Calculated properties

[r²SCAN] Cu3Ag (R-3m): 3d orbital population per Cu atom (occupied states) = 9.8, EF-referenced center of mass of the occupied Cu 3d partial DOS = -2.79 eV, 4d orbital population per Ag atom (occupied states) = 9.8, EF-referenced center of mass of the occupied Ag 4d partial DOS = -5.29 eV
[r2SCAN+rVV10] Rb2NiCrSe4 (Fddd): 4p orbital population per Rb atom (occupied states) = 6.0, rubidium 4p band centre (filled states only, valence band top at zero) = -11.00 eV, 3d orbital population per Ni atom (occupied states) = 8.6, nickel 3d band centre (filled states only, valence band top at zero) = -2.45 eV, 3d orbital population per Cr atom (occupied states) = 5.0, chromium 3d band centre (filled states only, valence band top at zero) = -2.45 eV
[r²SCAN] YbNiGe2 (Immm): 5d orbital population per Yb atom (occupied states) = 2.1, EF-referenced center of mass of the occupied Yb 5d partial DOS = -4.11 eV, 4f orbital population per Yb atom (occupied states) = 13.7, EF-referenced center of mass of the occupied Yb 4f partial DOS = -0.31 eV, 3d orbital population per Ni atom (occupied states) = 8.9, EF-referenced center of mass of the occupied Ni 3d partial DOS = -2.22 eV
[r²SCAN] CsLa(SeO4)2 (P-3): 4p orbital population per Se atom (occupied states) = 1.4, selenium 4p band centre (filled states only, valence band top at zero) = -4.89 eV, 2p orbital population per O atom (occupied states) = 4.8, oxygen 2p band centre (filled states only, valence band top at zero) = -1.77 eV
[r²SCAN] La4Zn2Ga (R-3m): 5d orbital population per La atom (occupied states) = 2.4, EF-referenced center of mass of the occupied La 5d partial DOS = -1.36 eV, 4f orbital population per La atom (occupied states) = 0.1, EF-referenced center of mass of the occupied La 4f partial DOS = -0.87 eV, 3d orbital population per Zn atom (occupied states) = 9.9, EF-referenced center of mass of the occupied Zn 3d partial DOS = -7.18 eV
[r2SCAN+rVV10] LiTl2ZnCl5 (Cmc21): 6s orbital population per Tl atom (occupied states) = 1.9, thallium 6s band centre (filled states only, valence band top at zero) = -3.28 eV, 6p orbital population per Tl atom (occupied states) = 0.8, 3d orbital population per Zn atom (occupied states) = 10, zinc 3d band centre (filled states only, valence band top at zero) = -6.41 eV, 3p orbital population per Cl atom (occupied states) = 5.6
[r²SCAN] HfTi2TaN4 (P2/m): 2p orbital population per N atom (occupied states) = 4.2, EF-referenced center of mass of the occupied N 2p partial DOS = -5.99 eV
[r²SCAN] K3Zn2F9 (P-3m1): 3p orbital population per K atom (occupied states) = 6.0, EF-referenced center of mass of the occupied K 3p partial DOS = -9.74 eV, 3d orbital population per Zn atom (occupied states) = 9.7, EF-referenced center of mass of the occupied Zn 3d partial DOS = -4.70 eV, 2p orbital population per F atom (occupied states) = 5.7, EF-referenced center of mass of the occupied F 2p partial DOS = -1.88 eV
[r2SCAN+rVV10] C16H8I2N2O2 (P21/c): 2p orbital population per C atom (occupied states) = 2.5, carbon 2p band centre (filled states only, valence band top at zero) = -5.60 eV, 1s orbital population per H atom (occupied states) = 0.6, hydrogen 1s band centre (filled states only, valence band top at zero) = -6.99 eV, 2p orbital population per O atom (occupied states) = 4.6, oxygen 2p band centre (filled states only, valence band top at zero) = -4.22 eV
[r²SCAN] Cu2HfIn (Fm-3m): 5p orbital population per In atom (occupied states) = 2.8, EF-referenced center of mass of the occupied In 5p partial DOS = -3.73 eV
[r²SCAN] CuCdF6 (R-3): 3d orbital population per Cu atom (occupied states) = 8.6, EF-referenced center of mass of the occupied Cu 3d partial DOS = -4.29 eV, 4d orbital population per Cd atom (occupied states) = 9.9, EF-referenced center of mass of the occupied Cd 4d partial DOS = -5.36 eV, 2p orbital population per F atom (occupied states) = 5.6, EF-referenced center of mass of the occupied F 2p partial DOS = -2.38 eV
[r²SCAN] Ba3Sn11 (Immm): 5p orbital population per Ba atom (occupied states) = 6.0, EF-referenced center of mass of the occupied Ba 5p partial DOS = -14.43 eV, 5s orbital population per Sn atom (occupied states) = 1.6, EF-referenced center of mass of the occupied Sn 5s partial DOS = -6.98 eV, 5p orbital population per Sn atom (occupied states) = 2.7, EF-referenced center of mass of the occupied Sn 5p partial DOS = -2.98 eV
[r²SCAN] In12GaBi3 (P4/mmm): 5s orbital population per In atom (occupied states) = 1.4, EF-referenced center of mass of the occupied In 5s partial DOS = -4.43 eV, 5p orbital population per In atom (occupied states) = 1.6, EF-referenced center of mass of the occupied In 5p partial DOS = -3.67 eV, 4s orbital population per Ga atom (occupied states) = 1.5, EF-referenced center of mass of the occupied Ga 4s partial DOS = -5.00 eV
[r²SCAN] Sc12Co5Zn (Immm): 3d orbital population per Sc atom (occupied states) = 1.9, EF-referenced center of mass of the occupied Sc 3d partial DOS = -1.39 eV, 3d orbital population per Co atom (occupied states) = 8.0, EF-referenced center of mass of the occupied Co 3d partial DOS = -1.77 eV, 3d orbital population per Zn atom (occupied states) = 9.9, EF-referenced center of mass of the occupied Zn 3d partial DOS = -6.84 eV
[r²SCAN] W2Ir3Ga (P4/mmm): 5d orbital population per W atom (occupied states) = 4.9, EF-referenced center of mass of the occupied W 5d partial DOS = -3.46 eV, 5d orbital population per Ir atom (occupied states) = 7.9, EF-referenced center of mass of the occupied Ir 5d partial DOS = -3.74 eV, 4s orbital population per Ga atom (occupied states) = 1.0, EF-referenced center of mass of the occupied Ga 4s partial DOS = -8.48 eV
[r²SCAN] CsMgAsO4·6H2O (F-43m): 5p orbital population per Cs atom (occupied states) = 6.0, cesium 5p band centre (filled states only, valence band top at zero) = -6.28 eV, 1s orbital population per H atom (occupied states) = 0.4, hydrogen 1s band centre (filled states only, valence band top at zero) = -6.41 eV, 4s orbital population per As atom (occupied states) = 0.5, arsenic 4s band centre (filled states only, valence band top at zero) = -7.75 eV